Computed values

## tetragonal ordered Sc0.5Al0.5N in P-4m2, biaxially strained by -1% in the (001) plane
PET-OMat-S+D3(BJ) (machine-learned potential) results
V/N: 12.2 A^3/atom

## monoclinic CrCuTe4 in P2/m, biaxially strained by +1.5% in the (100) plane
PBEsol results
remark: without LO-TO splitting
ω_max(Γ): 244 cm-1